crystal	system	theory	remark	result
α-cristobalite SiO2(101) surface with 4.9 single silanols/nm²	etch step (*CH2)(*O)2SiF + H(g) → (*CH2)(*O)SiHF + *O• (H• breaking the Si-O back bond, from the Si side; CH2 in place of one of the site's O neighbours), computational cell spanning 1.63 nm² in the surface plane	r2SCAN+rVV10	the saddle may be that of another motion	zero-point correction to the activation barrier (from the adsorbed state) 0.12 eV; zero-point correction to the transition-state energy (relative to the separated reactants) 0.16 eV
m-zirconium dioxide	Sr–N complex (Sr(Zr)–N(O)), most stable configuration of each charge state	HSE06	the supercell may bias an open shell's anisotropy; not checked against measurements	transition level above the valence band top at a hydrostatic volume change of -1.5% (+3/+2) 1.288 eV; transition level above the valence band top at a hydrostatic volume change of +1.5% (+3/+2) 1.231 eV; transition level above the valence band top at -2% biaxial strain in the (001) plane (+3/+2) 1.182 eV; transition level above the valence band top at +2% biaxial strain in the (001) plane (+3/+2) 1.386 eV; transition level above the valence band top at -1% strain under uniaxial stress along [100] (+3/+2) 1.277 eV; transition level above the valence band top at +1% strain under uniaxial stress along [100] (+3/+2) 1.242 eV
non-crystalline In-Ga oxide of metal composition In:Ga = 1:1	In atom (bonded to 5 O; 3.44 Å from the defect) at interstitial H (charge -1; as a hydroxyl; nearest metals Ga at 2.3 Å, Ga at 2.5 Å, In at 2.5 Å, In at 3.2 Å and In at 3.2 Å)	HSE06 on r2SCAN geometries	such values missed their lab check, which had only other elements; a learned potential made the glass; metals trap two of the electrons, and in HSE06 such forms are almost never as stable as charge +1; includes a lasting rearrangement of the glass	quadrupole coupling C_Q of ¹¹⁵In 211 MHz
CuAu-type InGaAs2	Be replacing Ga (Be(Ga)), In and Ga in alternate (001) planes (the real alloy is mostly random), charge -1, atom: As with 1 Be at 2.32 Å, 1 Ga at 2.47 Å and 2 In at 2.61 Å, 2.3 Å from the defect	PBEsol ΔSCF on r2SCAN geometries	such values missed their lab check; one k-point can split like atoms by about 0.3 eV	core-level As 3d binding-energy shift (relative to the perfect crystal) -0.37 eV
amorphous mixed oxide of indium, gallium and zinc in the atomic proportions 1:1:4	Zn atom (neighbours O at 1.88, 1.92 and 2.03 Å; nearest metal Zn at 2.64 Å; 1.77 Å from the defect) at an O vacancy with one H 2.3 Å away (charge 0; as H on metal; the missing O was bonded to 1 In and 3 Zn; the metals nearest to the vacant site are Zn at 1.7 Å, Zn at 1.8 Å, Zn at 1.8 Å, In at 2.3 Å and Ga at 3.6 Å)	LAK on r2SCAN geometries	a learned potential made the glass; it may ionize in a larger cell; this form is never the stable one in HSE06	net s spin on the atom (in its PAW sphere) 0.028 electrons; net p spin on the atom (in its PAW sphere) 0.048 electrons; net d spin on the atom (in its PAW sphere) 0.014 electrons
bilayer of GaSe-type Ga2SSe (Se-Ga-Ga-S from the bottom) on HfS2 midway between AbC AbbA and AbC BccB stacking	site order bottom to top, uppercase = anion, coherently strained layers	optB86b-vdW	not checked against measurements	electrostatic potential step (vacuum above minus below) -192.2 mV
amorphous Al2O3 surface at a coverage of 7.2 OH per nm²	Zr atom (in C11H24N3Zr; bonded to 3 N and 5 C, and to O of the surface) of reacted ZrCp(NMe2)3 (turned into C11H24N3Zr (with H from the slab, on O)), surface coverage 0.45 nm⁻²	PBEsol ΔSCF on r2SCAN+rVV10 geometries	not checked against measurements; one small patch, and a learned potential made the glass; the surface is metastable, as it has a lower form; other products may be lower; less sure for a transition metal in a compound	core-level Zr 3d5/2 binding-energy shift (relative to Zr bonded to 3 N and 5 C in gaseous ZrCp(NMe2)3) 0.78 eV
bare Cu(111)	C atom (bonded to 3 H and C) of intact adsorbed BuPO3H2, coverage 0.67 per nm²	RPBE ΔSCF on r2SCAN+rVV10 geometries	not checked against measurements	core-level C 1s binding-energy shift (relative to C bonded to 3 H and C in gaseous BuPO3H2, after adding the adsorbate-free surface's work function) -1.38 eV